crystal, symmetry, case, functional, remark, ionization potential [eV]
tetragonal Cs3H2F, #139, "(100)-oriented surface, 4.3-Å-thick slab", DFT (LDA), -, 2.8
monoclinic SrCa4S5, #12, "(100)-oriented surface, 5.8-Å-thick slab", DFT-PBEsol, -, 4.1
Pb2Cd2SnSe5, R-3m, "(010) surface, 8.4 Å film", DFT-HSE06, -, 5.1
orthorhombic potassium cyanide, #59, "(001)-oriented surface, 5.3-Å-thick slab", DFT (LDA), -, 6.2
monoclinic zirconium titanate, #12, "(001)-oriented surface, 14.4-Å-thick slab", DFT-r2SCAN, -, 6.5
tetragonal CsRbOsO4, #82, "(100)-oriented surface, 6.6-Å-thick slab", HSEsol+SOC, -, 4.3
orthorhombic copper silver sulfide, #62, "(100)-oriented surface, 15.9-Å-thick slab", DFT (LDA), -, 3.9
trigonal Ga6P5As, #157, "(10-10)-oriented surface, 17.4-Å-thick slab", SOGGA, -, 5.1
RbTlS, C2/m, "(110) surface, 12.6 Å film", HISS, -, 4.2
monoclinic distrontium diphosphate, #12, "(110)-oriented surface, 5.7-Å-thick slab", r²SCAN+D3(BJ)-ATM, -, 5.5
monoclinic La3NOS2, #12, "(100)-oriented surface, 7.8-Å-thick slab", DFT-r2SCAN, -, 3.8
tetragonal EuFCl, #129, "(100)-oriented surface, 10.1-Å-thick slab", DFT-PBEsol, -, 2.0
Ag2GeS3, P21/c, "(010) surface, 9.7 Å film", DFT (LDA), -, 5.9
LaYS3, P21/m, "(001) surface, 15.6 Å film", HISS, -, 6.8
TaWReS6, -, nanosheet, DFT-r2SCAN, -, 5.9
tetragonal Sr4CaS5, #139, "(100)-oriented surface, 8.4-Å-thick slab", DFT-r2SCAN, -, 4.4
tetragonal Fr2NbSeBr5, #107, "(100)-oriented surface, 3.8-Å-thick slab", HSE12, -, 6.8
tetragonal Au2ZnAt4, #121, "(101)-oriented surface, 5.7-Å-thick slab", DFT-PBEsol, -, 5.2
rhombohedral Pb2STe, #160, "(11-20)-oriented surface, 12.8-Å-thick slab", MS0, -, 4.7
tetragonal Tl2ZnF4, #139, "(100)-oriented surface, 6.2-Å-thick slab", DFT (LDA), -, 6.1
Cs2ThI6, P-3m1, "(10-10) surface, 7.2 Å film", DFT-PBEsol, -, 5.6
monoclinic sodium metathioantimonite, -, "(001)-oriented surface, 11.3-Å-thick slab", DFT-PBEsol, -, 4.6
orthorhombic Hg3Zn2SeTe4, #44, "(010)-oriented surface, 6.6-Å-thick slab", DFT-r2SCAN, -, 5.1
trigonal dilithium hexafluorozirconate, #162, "(11-20)-oriented surface, 10.0-Å-thick slab", r²SCAN+rVV10, doubtful: the cell isn't fully relaxed, 9.0
trigonal AcScTeO6, #149, "(11-20)-oriented surface, 10.7-Å-thick slab", DFT-r2SCAN, -, 6.8
In2Ga4Te5Se, -, "neutral gallium antisite on the indium site (next to 1 Ga, 2 Se and 1 Te) in a sheet, periodic cell with 36 atoms", DFT (LDA), doubtful, 5.3
NaAg2TlSe2, P-3m1, "(11-20) surface, 6.7 Å film", WC, -, 4.9
HfV2O6, C2/m, "(110) surface, 6.5 Å film", HISS, -, 7.7
orthorhombic SrN6, #70, "(010)-oriented surface, 8.6-Å-thick slab", DFT-r2SCAN, -, 5.7
monoclinic BaScAuTe3, #11, "(001)-oriented surface, 9.6-Å-thick slab", DFT-r2SCAN, -, 4.9
In3Al2P3Sb2, Cm, "(010) surface, 4.2 Å film", HSEsol, -, 5.8
BeZn2Te3, -, "(100) slab, parent-cubic {110} orientation, thickness of about 8 Å, with replacement of the outermost tellurium by oxygen", HISS, -, 6.9